Calculated properties

amorphous HfO2 with 6.7 OH per nm², carrying the product of Mo(cht)(CO)3 → Mo(cht)(CO)2* + CO, reaction Mo(cht)(CO)2* + H2 → Mo(cht)(CO)(H2)* + CO (with further changes of bonds), 1.19 nm² cell, gas at 10 Pa by transition-state theory on optB88-vdW//r2SCAN+rVV10 (remark: not checked against measurements; a higher saddle may lie on the way; a lower path may exist; one patch of a glass that a learned potential made; other bonds change too; the precursor's own reaction is doubtful; the reference surface relaxed to a lower form; the surface rearranged as it relaxed; with estimated vibrations) => log10 of the site-normalized net reaction rate in s⁻¹ at 150 °C, with competing channels neglected -27.3, log10 of the site-normalized net reaction rate in s⁻¹ at 250 °C, with competing channels neglected -21.5, log10 of the site-normalized net reaction rate in s⁻¹ at 350 °C, with competing channels neglected -17.5, log10 of the site-normalized net reaction rate in s⁻¹ at 450 °C, with competing channels neglected -14.7
bare (0001) face of ruthenium, reaction Cu(hfac)2 → C10HCuF12O4* + H* (by C-H scission; Cu(hfac)2 = bis(hexafluoroacetylacetonato)copper) at a full inhibitor layer of (dimethylamino)trimethylsilane (bound by SiMe3(NMe2) → SiC5H14N* + ½ H2; 1.9 per nm²), 1.57 nm² supercell, gas pressure 10 Pa by transition-state theory on optB88-vdW//r2SCAN+rVV10 (remark: not checked against measurements; an unconfirmed saddle; the inhibitors move aside, over an unknown barrier; with estimated vibrations) => log10(k$_{rev}$/s⁻¹) at 250 °C 7.2, log10 γ (γ = reaction probability per collision) at 250 °C -1.1
amorphous SiO2 with 4.1 OH per nm², reaction O-H* + HfCl4 → O-HfCl3* + HCl at a full inhibitor layer of phenol (bound by phenol + OH* → C6H5O* + H2O; 4.1 per nm²), less one molecule per cell,, 1.45 nm² cell, gas at 10 Pa by transition-state theory on optB88-vdW//r2SCAN+rVV10 (remark: not checked against measurements; one patch of a glass that a learned potential made; the slab has a lower form; with estimated vibrations) => Arrhenius activation energy referenced to the adsorbed state at 250 °C 1.25 eV, log10[k(250 °C)/s⁻¹] for the adsorbed precursor state reacting -0.6, log10(k$_{rev}$/s⁻¹) at 250 °C 7.5, log10 γ (γ = reaction probability per collision) at 250 °C -10.9
bare TiN(100), reaction [C6H6N]* + WOCl4 → Cl* + [C6H6N]WOCl3 at a full inhibitor layer of aniline (bound by aniline → C6H6N* + ½ H2; 4.5 per nm²), 1.78 nm² cell, gas at 10 Pa by transition-state theory on optB88-vdW//r2SCAN+rVV10 (remark: not checked against measurements; from a constrained structure, not a true saddle; the adsorbed precursor is ionized, so this holds only at about one per cell; the top may be a constrained point on the way into the layer; with estimated vibrations) => Arrhenius activation energy referenced to the adsorbed state at 400 °C 1.77 eV, log10[k(400 °C)/s⁻¹] for the adsorbed precursor state reacting -2.1
bare (100) face of copper, reaction Ru(tmm)(CO)3 → Ru(tmm)(CO)2* + CO* (Ru(tmm)(CO)3 = tricarbonyl(trimethylenemethane)ruthenium), 1.01 nm² periodic slab model by rev-vdW-DF2//r2SCAN+rVV10 (remark: r2SCAN+rVV10 missed its lab check on barriers; a higher saddle may lie on the way) => ΔE‡ relative to the separated reactants -0.50 eV
bare (110) face of tungsten, reaction C4H9S* + H2 → BuSH + H* at a full inhibitor layer of butanethiol (bound by BuSH → C4H9S* + ½ H2; 6.1 per nm²), 1.48 nm² supercell, gas pressure 10 Pa by transition-state theory on optB88-vdW//r2SCAN+rVV10 (remark: r2SCAN+rVV10 missed its lab check on layers' densities and losses; a higher saddle may lie on the way; a lower path may exist) => log10(k$_{rev}$/s⁻¹) at 250 °C 12.3, log10 γ (γ = reaction probability per collision) at 250 °C -19.6
disordered RuO2 layer on Ru(0001), with 3.8 OH per nm² (a model of ruthenium's native oxide), reaction C5H7O2* + H2O → Hacac + OH* at a full inhibitor layer of acetylacetone (enol) (bound by Hacac + OH* → C5H7O2* + H2O; 2.5 per nm²), 1.57 nm² cell by r2SCAN+rVV10 (remark: an unconfirmed saddle; one patch of a glass that a learned potential made; the saddle covers only an earlier part of the step) => lower bound on the saddle-point imaginary frequency 65 cm^-1, zero-point energy correction to the transition-state energy relative to the separated reactants 0.10 eV